We ran PBEsol+DMFT on the frontier bands at 600 K, paramagnetic on CrCl2 in Pnnm (kelvin: 600) and found that its paramagnetic gap from DMFT on the frontier bands is 5.1 eV, its long-lived local moment along one axis from paramagnetic DMFT on the frontier bands is 4 μB and its z component of the instantaneous local moment in frontier-band DMFT is 3.99 μB.
When yttrium copper oxide (Y$_2$Cu$_2$O$_5$) in Pnn2 (bands: r2scan, kelvin: 600) is calculated with r2SCAN+DMFT on the frontier bands at 600 K, paramagnetic, the paramagnetic gap from DMFT on the frontier bands is 3.2 eV, the long-lived local moment along one axis from paramagnetic DMFT on the frontier bands is 1 μB and the z component of the instantaneous local moment in frontier-band DMFT is 1 μB.
When vanadium(IV) fluoride in P2$_1$/c (kelvin: 600) is calculated with PBEsol+DMFT on the frontier bands at 600 K, paramagnetic, the paramagnetic gap from DMFT on the frontier bands is 5.1 eV, the long-lived local moment along one axis from paramagnetic DMFT on the frontier bands is 1 μB and the z component of the instantaneous local moment in frontier-band DMFT is 1 μB.
When vanadium(IV) oxyfluoride in P4/nmm (kelvin: 600) is calculated with PBEsol+DMFT on the frontier bands at 600 K, paramagnetic, the paramagnetic gap from DMFT on the frontier bands is 3.8 eV, the long-lived local moment along one axis from paramagnetic DMFT on the frontier bands is 1 μB and the z component of the instantaneous local moment in frontier-band DMFT is 1 μB.
We ran r2SCAN+DMFT on the frontier bands at 600 K, paramagnetic on perovskite TiYO$_3$ in Pnma (bands: r2scan, kelvin: 600) and found that its paramagnetic gap from DMFT on the frontier bands is 1.8 eV, its long-lived local moment along one axis from paramagnetic DMFT on the frontier bands is 1 μB and its z component of the instantaneous local moment in frontier-band DMFT is 1 μB. In experiments on TiYO3 (orthorhombic perovskite, Pnma), the band gap is 1.0 eV (Mott gap).
When potassium titanium fluoride (K$_3$Ti$_2$F$_9$) in C2 (bands: r2scan, kelvin: 600) is calculated with r2SCAN+DMFT on the frontier bands at 600 K, paramagnetic, the paramagnetic gap from DMFT on the frontier bands is 6.7 eV, the long-lived local moment along one axis from paramagnetic DMFT on the frontier bands is 1 μB and the z component of the instantaneous local moment in frontier-band DMFT is 1 μB.
We ran r2SCAN+DMFT on the frontier bands at 600 K, paramagnetic on MgFeF6 in P42nm (bands: r2scan, kelvin: 600) and found that its paramagnetic gap from DMFT on the frontier bands is 5.6 eV and its long-lived local moment along one axis from paramagnetic DMFT on the frontier bands is 4 μB.
When gadolinium chromate(V) in I4$_1$/amd (kelvin: 600) is calculated with PBEsol+DMFT on the frontier bands at 600 K, paramagnetic, the paramagnetic gap from DMFT on the frontier bands is 2.5 eV, the long-lived local moment along one axis from paramagnetic DMFT on the frontier bands is 1 μB and the z component of the instantaneous local moment in frontier-band DMFT is 1 μB.
When rubidium chromium chloride (RbCrCl$_3$) in I4/mcm (kelvin: 600) is calculated with PBEsol+DMFT on the frontier bands at 600 K, paramagnetic, the paramagnetic gap from DMFT on the frontier bands is 2.3 eV, the long-lived local moment along one axis from paramagnetic DMFT on the frontier bands is 4 μB and the z component of the instantaneous local moment in frontier-band DMFT is 3.99 μB.
We ran r2SCAN+DMFT on the frontier bands at 600 K, paramagnetic on cubic perovskite rubidium trifluoromanganate (bands: r2scan, kelvin: 600) and found that its paramagnetic gap from DMFT on the frontier bands is 7.9 eV, its long-lived local moment along one axis from paramagnetic DMFT on the frontier bands is 5 μB and its z component of the instantaneous local moment in frontier-band DMFT is 5 μB.